Cr2TiO4 [I41/amd] was studied in r²SCAN+U, where its E_hull equals 113 meV per atom and its volumetric mass density equals 4.16 g/cm³.